Relaxed structures from a DFT study of the reaction O-Sn(OMe)3* + H2O → O-Sn(OH)(OMe)2* + MeOH (co-reactant's ligand exchange; following O-H* + Sn(OMe)4 → O-Sn(OMe)3* + MeOH; the grafted Sn is bonded to one O and one OH of the surface) on hydroxylated wurtzite ZnO(0001), with 5.6 bridging OH per nm²

They can include metastable forms and reference structures, such as a clean host or a free molecule. Learned potentials proposed many of the starting structures, and made any amorphous part.

A slab (C3H20O57SnZn48), relaxed in r2SCAN+rVV10 with the first 54 atoms held:
129
Lattice="11.174 0 0 -5.587 9.677 0 0 0 30" pbc="T T F"
H 0.863 1.576 6
H 6.45 1.576 6
H 0.863 4.802 6
H 6.45 4.801 6
H 0.863 8.027 6
H 6.45 8.027 6
O 0.86 1.577 6.964
O 6.447 1.577 6.964
O 3.672 3.197 6.997
O 9.259 3.197 6.997
O 0.86 4.803 6.964
O 6.447 4.803 6.964
O -1.915 6.423 6.997
O 3.672 6.423 6.997
O 0.86 8.028 6.964
O 6.447 8.029 6.964
O -1.915 9.648 6.997
O 3.672 9.649 6.997
Zn 4.475 1.585 7.592
Zn 10.062 1.585 7.592
Zn 1.898 3.19 7.625
Zn 7.486 3.19 7.625
Zn -1.112 4.81 7.592
Zn 4.475 4.81 7.592
Zn -3.689 6.416 7.625
Zn 1.899 6.416 7.625
Zn -1.112 8.036 7.592
Zn 4.475 8.036 7.592
Zn -3.689 9.642 7.625
Zn 1.898 9.642 7.625
O 4.606 1.587 9.586
O 10.193 1.587 9.586
O 1.751 3.179 9.559
O 7.339 3.179 9.559
O -0.981 4.812 9.586
O 4.606 4.812 9.586
O 1.752 6.405 9.559
O 7.339 6.405 9.559
O -0.981 8.038 9.586
O 4.606 8.038 9.586
O -3.836 9.63 9.559
O 1.751 9.63 9.559
Zn 3.638 3.2 10.166
Zn 9.225 3.2 10.166
Zn -1.949 6.425 10.166
Zn 3.638 6.425 10.166
Zn -1.949 9.651 10.166
Zn 3.638 9.651 10.166
Zn 0.864 1.565 10.272
Zn 6.451 1.565 10.272
Zn 0.864 4.791 10.272
Zn 6.451 4.79 10.272
Zn 0.864 8.016 10.272
Zn 6.451 8.016 10.272
O 3.587 3.193 12.127
O 9.176 3.22 12.144
O -1.988 6.391 12.133
O 3.582 6.434 12.131
O -1.99 9.645 12.109
O 3.592 9.674 12.143
O 0.869 1.55 12.242
O 6.474 1.561 12.221
O 6.446 4.801 12.217
O 0.908 8.043 12.217
O 6.463 7.999 12.216
O 0.891 4.803 12.253
Zn -1.014 8.023 12.637
Zn 4.565 1.579 12.68
Zn 10.126 1.609 12.726
Zn 4.542 4.817 12.698
Zn 4.552 8.048 12.691
Zn -1.019 4.806 12.774
Zn 1.786 3.165 12.92
Zn 7.343 3.19 12.924
Zn 7.372 6.393 12.939
Zn -3.787 9.593 12.896
Zn 1.783 6.442 12.952
Zn 1.786 9.644 12.988
O -1.024 8.038 14.538
O 4.524 1.577 14.601
O 4.467 4.829 14.623
O 4.537 8.086 14.618
O 10.133 1.689 14.684
O -0.969 4.797 14.734
O 1.789 3.082 14.947
O 7.297 3.205 14.899
O 7.385 6.379 14.919
O -3.743 9.528 14.893
O 1.789 6.484 14.974
O 1.818 9.667 14.987
Zn 9.313 0.023 15.349
Zn 3.728 3.182 15.321
Zn 9.185 3.252 15.34
Zn -1.892 6.479 15.325
Zn 3.707 6.474 15.336
Zn -1.84 9.617 15.3
Zn 0.768 1.42 15.376
Zn 0.869 4.804 15.445
Zn 6.258 1.586 15.575
Zn 6.235 4.819 15.59
Zn 0.621 8.041 15.636
Zn 6.281 7.974 15.566
O 10.946 0.044 16.664
O 5.285 3.208 16.705
O 5.279 6.447 16.671
O -0.312 9.667 16.681
O -0.647 6.752 16.856
O -1.877 3.507 17.366
O 0.785 4.444 17.427
H 10.853 0.15 17.615
H 5.237 6.432 17.631
H -0.465 9.475 17.61
H 2.336 3.116 17.709
H 5.147 3.212 17.656
H 8.382 3.564 17.674
H -3.299 7.706 17.735
H 0.713 2.382 17.758
C 1.299 3.273 18.031
Sn -1.014 5.27 18.066
O -2.975 5.742 18.367
C -3.289 7.081 18.646
H 1.28 3.373 19.119
H 6.887 7.138 19.101
H -2.587 7.554 19.348
O -0.389 5.181 19.934
H -2.3 5.251 20.801
C -1.248 5.456 21.025
H -1.165 6.505 21.335
H -0.946 4.828 21.868

A slab (C3H22O58SnZn48), relaxed in r2SCAN+rVV10 with the first 54 atoms held:
132
Lattice="11.174 0 0 -5.587 9.677 0 0 0 30" pbc="T T F"
H 0.863 1.576 6
H 6.45 1.576 6
H 0.863 4.802 6
H 6.45 4.801 6
H 0.863 8.027 6
H 6.45 8.027 6
O 0.86 1.577 6.964
O 6.447 1.577 6.964
O 3.672 3.197 6.997
O 9.259 3.197 6.997
O 0.86 4.803 6.964
O 6.447 4.803 6.964
O -1.915 6.423 6.997
O 3.672 6.423 6.997
O 0.86 8.028 6.964
O 6.447 8.029 6.964
O -1.915 9.648 6.997
O 3.672 9.649 6.997
Zn 4.475 1.585 7.592
Zn 10.062 1.585 7.592
Zn 1.898 3.19 7.625
Zn 7.486 3.19 7.625
Zn -1.112 4.81 7.592
Zn 4.475 4.81 7.592
Zn -3.689 6.416 7.625
Zn 1.899 6.416 7.625
Zn -1.112 8.036 7.592
Zn 4.475 8.036 7.592
Zn -3.689 9.642 7.625
Zn 1.898 9.642 7.625
O 4.606 1.587 9.586
O 10.193 1.587 9.586
O 1.751 3.179 9.559
O 7.339 3.179 9.559
O -0.981 4.812 9.586
O 4.606 4.812 9.586
O 1.752 6.405 9.559
O 7.339 6.405 9.559
O -0.981 8.038 9.586
O 4.606 8.038 9.586
O -3.836 9.63 9.559
O 1.751 9.63 9.559
Zn 3.638 3.2 10.166
Zn 9.225 3.2 10.166
Zn -1.949 6.425 10.166
Zn 3.638 6.425 10.166
Zn -1.949 9.651 10.166
Zn 3.638 9.651 10.166
Zn 0.864 1.565 10.272
Zn 6.451 1.565 10.272
Zn 0.864 4.791 10.272
Zn 6.451 4.79 10.272
Zn 0.864 8.016 10.272
Zn 6.451 8.016 10.272
O 3.62 3.186 12.146
O 9.184 3.237 12.126
O -1.931 6.419 12.129
O -1.982 9.576 12.133
O 3.575 9.672 12.136
O 0.891 1.574 12.227
O 6.463 1.578 12.216
O 6.421 4.802 12.182
O 3.618 6.401 12.159
O 6.405 8.058 12.198
O 0.909 4.784 12.252
O 0.884 8.036 12.271
Zn 4.548 1.538 12.689
Zn 10.14 1.612 12.674
Zn 7.373 6.418 12.738
Zn 4.513 8.055 12.728
Zn -1.004 4.81 12.771
Zn 4.567 4.787 12.82
Zn -1.019 8.013 12.845
Zn 1.825 3.16 12.941
Zn 7.348 3.222 12.873
Zn 1.807 6.415 12.925
Zn -3.793 9.618 12.891
Zn 1.779 9.674 12.961
O 4.523 1.408 14.595
O 10.132 1.705 14.595
O 7.333 6.487 14.639
O -0.947 4.816 14.725
O 4.431 8.123 14.681
O 7.293 3.296 14.823
O 4.6 4.746 14.766
O -1.003 7.94 14.82
O -3.851 9.555 14.882
O 7.365 0.081 14.992
O 1.86 3.074 14.976
O 1.859 6.404 14.966
Zn 9.166 3.26 15.312
Zn 6.282 7.953 15.33
Zn 9.3 0.117 15.398
Zn 0.737 1.489 15.409
Zn 3.82 3.072 15.415
Zn 0.871 4.739 15.405
Zn -2.027 6.38 15.386
Zn 3.795 6.397 15.369
Zn 6.295 1.722 15.454
Zn 0.865 8.043 15.482
Zn -1.96 9.578 15.453
Zn 6.524 4.959 15.668
O 5.432 6.546 16.656
O 10.717 0.571 16.832
O 5.226 2.757 16.824
O -2.836 5.421 16.891
O 9.334 2.865 17.245
O 4.059 0.177 17.318
H 4.875 2.082 17.427
H 9.932 2.099 17.381
O 0.468 4.544 17.366
O 0.53 8.282 17.432
H -0.233 8.96 17.46
H 5.417 9.661 17.537
H 5.478 6.527 17.616
H 2.432 4.241 17.926
H 0.11 7.504 17.914
H -2.154 9.493 17.951
Sn -1.479 4.701 18.109
C 1.572 4.854 18.222
H 1.841 5.913 18.154
O -0.807 6.507 18.773
H -2.64 7.447 19.121
H 1.331 4.632 19.264
C -1.671 7.256 19.608
H 7.933 2.644 19.727
H -1.199 8.219 19.829
H 9.567 2.012 19.983
O -1.749 4.101 19.964
C 8.879 2.824 20.248
H -1.859 6.735 20.55
H 8.698 2.778 21.325

A slab (C3H22O58SnZn48), relaxed in r2SCAN+rVV10 with the first 54 atoms held:
132
Lattice="11.174 0 0 -5.587 9.677 0 0 0 30" pbc="T T F"
H 0.863 1.576 6
H 6.45 1.576 6
H 0.863 4.802 6
H 6.45 4.801 6
H 0.863 8.027 6
H 6.45 8.027 6
O 0.86 1.577 6.964
O 6.447 1.577 6.964
O 3.672 3.197 6.997
O 9.259 3.197 6.997
O 0.86 4.803 6.964
O 6.447 4.803 6.964
O -1.915 6.423 6.997
O 3.672 6.423 6.997
O 0.86 8.028 6.964
O 6.447 8.029 6.964
O -1.915 9.648 6.997
O 3.672 9.649 6.997
Zn 4.475 1.585 7.592
Zn 10.062 1.585 7.592
Zn 1.898 3.19 7.625
Zn 7.486 3.19 7.625
Zn -1.112 4.81 7.592
Zn 4.475 4.81 7.592
Zn -3.689 6.416 7.625
Zn 1.899 6.416 7.625
Zn -1.112 8.036 7.592
Zn 4.475 8.036 7.592
Zn -3.689 9.642 7.625
Zn 1.898 9.642 7.625
O 4.606 1.587 9.586
O 10.193 1.587 9.586
O 1.751 3.179 9.559
O 7.339 3.179 9.559
O -0.981 4.812 9.586
O 4.606 4.812 9.586
O 1.752 6.405 9.559
O 7.339 6.405 9.559
O -0.981 8.038 9.586
O 4.606 8.038 9.586
O -3.836 9.63 9.559
O 1.751 9.63 9.559
Zn 3.638 3.2 10.166
Zn 9.225 3.2 10.166
Zn -1.949 6.425 10.166
Zn 3.638 6.425 10.166
Zn -1.949 9.651 10.166
Zn 3.638 9.651 10.166
Zn 0.864 1.565 10.272
Zn 6.451 1.565 10.272
Zn 0.864 4.791 10.272
Zn 6.451 4.79 10.272
Zn 0.864 8.016 10.272
Zn 6.451 8.016 10.272
O 3.578 3.227 12.12
O 3.603 6.423 12.123
O -1.963 9.621 12.124
O 3.606 9.673 12.117
O 0.904 1.537 12.231
O 6.461 1.572 12.218
O 9.155 3.232 12.158
O 6.46 4.804 12.203
O -1.984 6.429 12.163
O 0.896 8.021 12.237
O 6.472 8.007 12.214
O 0.844 4.772 12.252
Zn 4.537 1.598 12.655
Zn 10.152 1.615 12.653
Zn 4.574 4.816 12.743
Zn 4.563 8.046 12.674
Zn -1.057 4.827 12.81
Zn -1.012 8.028 12.767
Zn 1.788 3.161 12.927
Zn 7.309 3.205 12.947
Zn 1.798 6.385 12.882
Zn -3.762 9.583 12.916
Zn 1.803 9.652 12.903
Zn 7.352 6.389 12.963
O 4.477 1.656 14.56
O 10.179 1.684 14.589
O 4.516 8.116 14.591
O 4.574 4.851 14.654
O -0.928 8.071 14.719
O -1.068 4.838 14.799
O 7.44 0.01 14.909
O 7.235 3.173 14.939
O 1.827 6.344 14.893
O 7.319 6.387 14.92
O -3.697 9.52 14.911
O 1.763 3.097 14.954
Zn 9.15 3.182 15.218
Zn 9.352 0.063 15.326
Zn 3.747 6.466 15.308
Zn 3.792 0.022 15.4
Zn 0.789 1.414 15.37
Zn 6.243 1.548 15.443
Zn 3.698 3.261 15.354
Zn 0.79 4.758 15.447
Zn -1.989 6.559 15.407
Zn 0.918 8.013 15.408
Zn 6.267 7.984 15.547
Zn 6.273 4.807 15.87
O 10.943 0.114 16.644
O 5.195 6.59 16.714
O 5.135 0.528 16.869
O 4.954 3.355 16.891
O 9.287 2.891 17.249
H 4.854 1.323 17.346
O -1.474 6.609 17.276
O 0.412 4.478 17.401
O 0.697 7.936 17.397
H 8.369 2.722 17.511
H -0.131 7.335 17.458
H 0.307 8.843 17.503
H 10.791 0.343 17.566
H 5.024 6.794 17.636
H 0.893 2.467 17.733
H 4.701 3.734 17.737
O 7.48 4.763 17.774
H 2.219 3.636 17.929
Sn -1.603 4.803 17.948
C 1.147 3.477 18.087
H 6.964 6.506 18.806
H 5.795 5.168 18.897
C 6.861 5.416 18.875
H 0.936 3.515 19.16
H 7.302 5.087 19.821
O -1.37 4.581 19.887
H 0.271 5.877 20.097
C -0.691 5.629 20.565
H -1.289 6.547 20.605
H -0.5 5.298 21.589

A slab (C3H22O58SnZn48), relaxed in r2SCAN+rVV10 with the first 54 atoms held:
132
Lattice="11.174 0 0 -5.587 9.677 0 0 0 30" pbc="T T F"
H 0.863 1.576 6
H 6.45 1.576 6
H 0.863 4.802 6
H 6.45 4.801 6
H 0.863 8.027 6
H 6.45 8.027 6
O 0.86 1.577 6.964
O 6.447 1.577 6.964
O 3.672 3.197 6.997
O 9.259 3.197 6.997
O 0.86 4.803 6.964
O 6.447 4.803 6.964
O -1.915 6.423 6.997
O 3.672 6.423 6.997
O 0.86 8.028 6.964
O 6.447 8.029 6.964
O -1.915 9.648 6.997
O 3.672 9.649 6.997
Zn 4.475 1.585 7.592
Zn 10.062 1.585 7.592
Zn 1.898 3.19 7.625
Zn 7.486 3.19 7.625
Zn -1.112 4.81 7.592
Zn 4.475 4.81 7.592
Zn -3.689 6.416 7.625
Zn 1.899 6.416 7.625
Zn -1.112 8.036 7.592
Zn 4.475 8.036 7.592
Zn -3.689 9.642 7.625
Zn 1.898 9.642 7.625
O 4.606 1.587 9.586
O 10.193 1.587 9.586
O 1.751 3.179 9.559
O 7.339 3.179 9.559
O -0.981 4.812 9.586
O 4.606 4.812 9.586
O 1.752 6.405 9.559
O 7.339 6.405 9.559
O -0.981 8.038 9.586
O 4.606 8.038 9.586
O -3.836 9.63 9.559
O 1.751 9.63 9.559
Zn 3.638 3.2 10.166
Zn 9.225 3.2 10.166
Zn -1.949 6.425 10.166
Zn 3.638 6.425 10.166
Zn -1.949 9.651 10.166
Zn 3.638 9.651 10.166
Zn 0.864 1.565 10.272
Zn 6.451 1.565 10.272
Zn 0.864 4.791 10.272
Zn 6.451 4.79 10.272
Zn 0.864 8.016 10.272
Zn 6.451 8.016 10.272
O 9.194 0.005 12.145
O 3.614 3.162 12.127
O 9.231 3.239 12.126
O 0.89 1.555 12.201
O 6.477 1.575 12.218
O 0.899 4.797 12.238
O 6.401 4.787 12.19
O -1.942 6.443 12.151
O 3.615 6.404 12.151
O 6.417 7.997 12.199
O -1.981 9.602 12.15
O 0.86 8.057 12.279
Zn 4.562 1.554 12.713
Zn 10.173 1.619 12.739
Zn 4.526 8.048 12.726
Zn 7.392 3.222 12.826
Zn -1.003 4.834 12.785
Zn 4.529 4.764 12.804
Zn 7.374 6.376 12.806
Zn 1.807 3.15 12.907
Zn 1.799 6.427 12.89
Zn -1.039 8.036 12.877
Zn -3.826 9.6 12.859
Zn 1.81 9.674 12.946
O 4.622 1.452 14.641
O -0.927 1.723 14.658
O 4.441 4.689 14.745
O -0.942 4.9 14.745
O 7.318 6.311 14.731
O 4.446 8.097 14.678
O 7.427 3.295 14.766
O -3.914 9.451 14.814
O 1.808 3.104 14.87
O 1.824 6.466 14.913
O -1.053 8.054 14.896
O 7.439 0.087 14.988
Zn 9.278 3.28 15.327
Zn 0.906 4.759 15.322
Zn 3.74 6.395 15.342
Zn 6.292 7.844 15.334
Zn 3.544 0.003 15.392
Zn 9.399 0.125 15.386
Zn 6.409 1.747 15.363
Zn 0.845 8.101 15.429
Zn 3.705 2.982 15.538
Zn -2.034 6.412 15.466
Zn 0.883 1.452 15.61
Zn 6.298 4.787 15.579
O 2.803 1.374 16.721
O 5.538 3.102 16.691
O 5.369 6.494 16.652
O 10.659 0.597 16.93
O -1.654 3.135 17.294
O 0.773 4.652 17.338
O -2.446 5.896 17.259
O 0.727 8.268 17.427
H -1.161 2.307 17.461
H 5.616 3.02 17.646
H 5.454 6.488 17.609
H 5.359 9.637 17.591
H 2.89 1.279 17.673
H 2.752 4.234 17.717
H 2.307 5.955 17.886
H 1.488 8.675 17.85
C 1.969 4.925 18.056
H 0.314 7.516 18.116
Sn -1.081 4.923 18.199
O -0.197 6.653 19.003
H 1.823 4.789 19.13
H -1.976 7.646 19.459
H -0.973 2.133 19.904
H 8.541 2.749 19.923
C -1.013 7.381 19.912
O -1.14 4.215 20.041
H -0.496 8.303 20.197
C -1.623 2.917 20.316
H -1.193 6.787 20.811
H 9.523 2.796 21.402

A slab (C3H22O58SnZn48), relaxed in r2SCAN+rVV10 with the first 54 atoms held:
132
Lattice="11.174 0 0 -5.587 9.677 0 0 0 30" pbc="T T F"
H 0.863 1.576 6
H 6.45 1.576 6
H 0.863 4.802 6
H 6.45 4.802 6
H 0.863 8.027 6
H 6.45 8.027 6
O 0.86 1.577 6.964
O 6.447 1.577 6.964
O 3.672 3.197 6.997
O 9.259 3.197 6.997
O 0.86 4.803 6.964
O 6.447 4.803 6.964
O -1.915 6.423 6.997
O 3.672 6.423 6.997
O 0.86 8.028 6.964
O 6.447 8.029 6.964
O -1.915 9.648 6.997
O 3.672 9.648 6.997
Zn 4.475 1.585 7.592
Zn 10.062 1.585 7.592
Zn 1.898 3.19 7.626
Zn 7.486 3.19 7.626
Zn -1.112 4.81 7.592
Zn 4.475 4.81 7.592
Zn -3.688 6.416 7.626
Zn 1.898 6.416 7.626
Zn -1.112 8.036 7.592
Zn 4.475 8.036 7.592
Zn -3.688 9.642 7.626
Zn 1.898 9.642 7.626
O 4.606 1.587 9.586
O 10.193 1.587 9.586
O 1.752 3.179 9.559
O 7.339 3.179 9.559
O -0.981 4.812 9.586
O 4.606 4.812 9.586
O 1.752 6.405 9.559
O 7.339 6.405 9.559
O -0.981 8.038 9.586
O 4.606 8.038 9.586
O -3.836 9.63 9.559
O 1.752 9.63 9.559
Zn 3.638 3.2 10.166
Zn 9.225 3.2 10.166
Zn -1.949 6.425 10.166
Zn 3.638 6.425 10.166
Zn -1.949 9.651 10.166
Zn 3.638 9.651 10.166
Zn 0.864 1.565 10.272
Zn 6.451 1.565 10.272
Zn 0.864 4.791 10.272
Zn 6.451 4.79 10.272
Zn 0.864 8.016 10.272
Zn 6.451 8.016 10.272
O 9.174 3.225 12.145
O -2.017 6.383 12.13
O 3.577 6.411 12.136
O -1.957 9.657 12.127
O 3.613 9.668 12.113
O 0.908 1.551 12.232
O 6.454 1.581 12.238
O 3.607 3.178 12.155
O 6.427 4.829 12.194
O 0.898 8.021 12.217
O 6.473 8.024 12.209
O 0.87 4.791 12.261
Zn -1.036 8.003 12.638
Zn 10.159 1.607 12.657
Zn 4.562 8.03 12.662
Zn 4.555 1.578 12.796
Zn -1.037 4.823 12.799
Zn 4.553 4.807 12.767
Zn 1.799 3.171 12.933
Zn 7.327 3.244 12.888
Zn 1.78 6.415 12.945
Zn -3.758 9.595 12.918
Zn 1.806 9.641 12.876
Zn 7.338 6.401 12.959
O -1.011 7.936 14.54
O 10.181 1.66 14.594
O 4.514 8.085 14.575
O 4.525 4.821 14.683
O 4.586 1.542 14.767
O -1.033 4.808 14.772
O 7.27 3.307 14.863
O 7.28 6.413 14.91
O -3.68 9.539 14.908
O 1.864 9.65 14.876
O 1.787 3.104 14.965
O 1.756 6.45 14.993
Zn 9.173 3.179 15.22
Zn 9.358 0.032 15.307
Zn 6.462 1.612 15.347
Zn 3.703 6.463 15.313
Zn 0.799 1.424 15.373
Zn 3.72 3.197 15.416
Zn -2.011 6.483 15.371
Zn 0.724 8.098 15.446
Zn -1.773 9.528 15.409
Zn 0.802 4.776 15.479
Zn 6.255 8.007 15.55
Zn 6.264 4.869 15.866
O 10.96 0.072 16.626
O 5.146 6.595 16.715
O -0.392 9.063 16.87
O 4.817 3.468 17.044
O 9.277 2.904 17.223
O -1.469 6.601 17.22
H -0.766 8.283 17.335
O 6.514 1.589 17.391
O 0.4 4.46 17.414
H 6.023 0.728 17.498
H 5.829 2.325 17.499
H 8.388 2.612 17.494
H 10.825 0.232 17.564
H 5.009 6.764 17.649
H 4.459 4.047 17.721
O 7.442 4.812 17.75
H 0.689 2.427 17.813
H 2.145 3.447 17.866
Sn -1.622 4.822 17.935
C 1.076 3.416 18.099
H 6.911 6.61 18.678
C 6.859 5.524 18.832
H 5.81 5.23 18.947
H 0.949 3.53 19.18
H 7.367 5.299 19.775
O -1.426 4.562 19.875
H -1.311 2.491 20.149
H 8.217 3.145 20.133
C -1.922 3.358 20.432
H -1.897 3.456 21.52

A slab (C3H20O57SnZn48), relaxed in r2SCAN+rVV10 with the first 54 atoms held:
129
Lattice="11.174 0 0 -5.587 9.677 0 0 0 30" pbc="T T F"
H 0.863 1.576 6
H 6.45 1.576 6
H 0.863 4.802 6
H 6.45 4.801 6
H 0.863 8.027 6
H 6.45 8.027 6
O 0.86 1.577 6.964
O 6.447 1.577 6.964
O 3.672 3.197 6.997
O 9.259 3.197 6.997
O 0.86 4.803 6.964
O 6.447 4.803 6.964
O -1.915 6.423 6.997
O 3.672 6.423 6.997
O 0.86 8.028 6.964
O 6.447 8.029 6.964
O -1.915 9.648 6.997
O 3.672 9.649 6.997
Zn 4.475 1.585 7.592
Zn 10.062 1.585 7.592
Zn 1.898 3.19 7.625
Zn 7.486 3.19 7.625
Zn -1.112 4.81 7.592
Zn 4.475 4.81 7.592
Zn -3.689 6.416 7.625
Zn 1.899 6.416 7.625
Zn -1.112 8.036 7.592
Zn 4.475 8.036 7.592
Zn -3.689 9.642 7.625
Zn 1.898 9.642 7.625
O 4.606 1.587 9.586
O 10.193 1.587 9.586
O 1.751 3.179 9.559
O 7.339 3.179 9.559
O -0.981 4.812 9.586
O 4.606 4.812 9.586
O 1.752 6.405 9.559
O 7.339 6.405 9.559
O -0.981 8.038 9.586
O 4.606 8.038 9.586
O -3.836 9.63 9.559
O 1.751 9.63 9.559
Zn 3.638 3.2 10.166
Zn 9.225 3.2 10.166
Zn -1.949 6.425 10.166
Zn 3.638 6.425 10.166
Zn -1.949 9.651 10.166
Zn 3.638 9.651 10.166
Zn 0.864 1.565 10.272
Zn 6.451 1.565 10.272
Zn 0.864 4.791 10.272
Zn 6.451 4.79 10.272
Zn 0.864 8.016 10.272
Zn 6.451 8.016 10.272
O 3.586 3.193 12.127
O 9.175 3.22 12.144
O -1.988 6.391 12.132
O 3.582 6.435 12.131
O -1.99 9.646 12.11
O 3.592 9.674 12.142
O 0.87 1.55 12.242
O 6.473 1.561 12.221
O 6.445 4.8 12.216
O 0.907 8.043 12.217
O 6.463 8 12.216
O 0.891 4.803 12.253
Zn -1.014 8.023 12.637
Zn 4.565 1.579 12.682
Zn 10.126 1.609 12.724
Zn 4.542 4.817 12.699
Zn 4.552 8.049 12.691
Zn -1.018 4.806 12.774
Zn 1.786 3.166 12.921
Zn 7.343 3.19 12.924
Zn 7.371 6.392 12.937
Zn -3.787 9.594 12.896
Zn 1.783 6.443 12.952
Zn 1.786 9.644 12.988
O -1.025 8.039 14.538
O 4.523 1.579 14.603
O 4.465 4.831 14.624
O 4.536 8.088 14.618
O 10.133 1.689 14.681
O -0.97 4.798 14.734
O 1.788 3.084 14.948
O 7.297 3.203 14.898
O 7.383 6.378 14.916
O -3.745 9.528 14.894
O 1.788 6.485 14.976
O 1.819 9.667 14.986
Zn 9.313 0.025 15.349
Zn 3.727 3.184 15.323
Zn 9.186 3.252 15.338
Zn -1.895 6.48 15.326
Zn 3.706 6.477 15.336
Zn -1.841 9.618 15.299
Zn 0.767 1.421 15.379
Zn 0.867 4.805 15.447
Zn 6.258 1.585 15.574
Zn 6.235 4.819 15.591
Zn 0.62 8.04 15.637
Zn 6.281 7.973 15.564
O 10.943 0.051 16.666
O 5.284 3.213 16.706
O 5.279 6.452 16.671
O -0.309 9.668 16.679
O -0.653 6.75 16.857
O -1.869 3.493 17.364
O 0.787 4.45 17.429
H 10.847 0.163 17.616
H 5.242 6.445 17.631
H -0.46 9.484 17.61
H 2.345 3.131 17.712
H 5.149 3.232 17.657
H 8.391 3.541 17.676
H 0.726 2.388 17.765
H -3.345 7.696 17.782
C 1.308 3.282 18.035
Sn -1.019 5.264 18.064
O -2.986 5.72 18.352
C -3.306 7.048 18.675
H 1.29 3.384 19.123
H 6.884 7.084 19.158
H -2.588 7.509 19.37
O -0.407 5.185 19.935
H -2.337 5.284 20.756
C -1.283 5.403 21.026
H -1.147 6.412 21.434
H -1.046 4.682 21.815

A slab (C3H20O57SnZn48), relaxed in r2SCAN+rVV10 with the first 54 atoms held:
129
Lattice="11.174 0 0 -5.587 9.677 0 0 0 30" pbc="T T F"
H 0.863 1.576 6
H 6.45 1.576 6
H 0.863 4.802 6
H 6.45 4.802 6
H 0.863 8.027 6
H 6.45 8.027 6
O 0.86 1.577 6.964
O 6.447 1.577 6.964
O 3.672 3.197 6.997
O 9.259 3.197 6.997
O 0.86 4.803 6.964
O 6.447 4.803 6.964
O -1.915 6.423 6.997
O 3.672 6.423 6.997
O 0.86 8.028 6.964
O 6.447 8.029 6.964
O -1.915 9.648 6.997
O 3.672 9.648 6.997
Zn 4.475 1.585 7.592
Zn 10.062 1.585 7.592
Zn 1.898 3.19 7.626
Zn 7.486 3.19 7.626
Zn -1.112 4.81 7.592
Zn 4.475 4.81 7.592
Zn -3.688 6.416 7.626
Zn 1.898 6.416 7.626
Zn -1.112 8.036 7.592
Zn 4.475 8.036 7.592
Zn -3.688 9.642 7.626
Zn 1.898 9.642 7.626
O 4.606 1.587 9.586
O 10.193 1.587 9.586
O 1.752 3.179 9.559
O 7.339 3.179 9.559
O -0.981 4.812 9.586
O 4.606 4.812 9.586
O 1.752 6.405 9.559
O 7.339 6.405 9.559
O -0.981 8.038 9.586
O 4.606 8.038 9.586
O -3.836 9.63 9.559
O 1.752 9.63 9.559
Zn 3.638 3.2 10.166
Zn 9.225 3.2 10.166
Zn -1.949 6.425 10.166
Zn 3.638 6.425 10.166
Zn -1.949 9.651 10.166
Zn 3.638 9.651 10.166
Zn 0.864 1.565 10.272
Zn 6.451 1.565 10.272
Zn 0.864 4.791 10.272
Zn 6.451 4.79 10.272
Zn 0.864 8.016 10.272
Zn 6.451 8.016 10.272
O 3.59 3.18 12.139
O 9.193 3.222 12.138
O -2.003 6.377 12.124
O 3.576 6.424 12.139
O -1.978 9.629 12.112
O 3.603 9.671 12.135
O 0.896 1.55 12.238
O 6.461 1.58 12.22
O 6.426 4.816 12.206
O 0.912 8.049 12.226
O 6.457 8.01 12.216
O 0.889 4.805 12.26
Zn -1.022 7.998 12.642
Zn 4.553 1.562 12.708
Zn 10.151 1.607 12.696
Zn 4.536 4.808 12.727
Zn 4.551 8.038 12.695
Zn -1.021 4.817 12.796
Zn 1.787 3.172 12.936
Zn 7.353 3.22 12.879
Zn 7.36 6.398 12.939
Zn -3.772 9.59 12.907
Zn 1.798 9.671 12.942
Zn 1.778 6.438 12.959
O -1.01 7.927 14.538
O 4.528 1.502 14.643
O 10.177 1.668 14.642
O 4.5 8.075 14.623
O 4.449 4.796 14.657
O 7.323 3.26 14.838
O -0.982 4.8 14.754
O 7.326 6.383 14.902
O -3.715 9.511 14.897
O 7.417 0.078 14.958
O 1.791 3.093 14.972
O 1.762 6.497 15.009
Zn 9.337 0.04 15.339
Zn 3.732 3.132 15.337
Zn 9.206 3.214 15.294
Zn 0.799 1.41 15.384
Zn -1.961 6.449 15.394
Zn 3.697 6.452 15.356
Zn -1.811 9.517 15.361
Zn 6.305 1.664 15.476
Zn 0.834 4.802 15.49
Zn 0.698 8.135 15.49
Zn 6.24 4.821 15.638
Zn 6.263 7.976 15.56
O 10.964 0.045 16.649
O 5.353 3.13 16.676
O 5.251 6.447 16.684
O -0.355 9.345 16.754
O -1.19 6.657 17.145
O 9.293 3.161 17.311
O 0.602 4.483 17.443
H -0.648 8.708 17.424
H 10.863 0.174 17.597
H 5.309 3.084 17.635
H 8.379 3.087 17.624
H 5.203 6.454 17.643
H 0.91 2.435 17.752
H 2.361 3.467 17.817
C 1.294 3.418 18.069
Sn -1.332 5.003 18.127
O 7.809 5.014 18.421
H -3.874 7.03 18.588
H 1.188 3.489 19.155
C 7.289 6.092 19.162
H 6.252 5.87 19.45
O -0.743 4.854 20.001
H -3.329 6.271 20.093
H 8.628 3.962 20.611
C -1.544 4.216 20.977
H -1.059 3.292 21.313
H -1.658 4.878 21.843
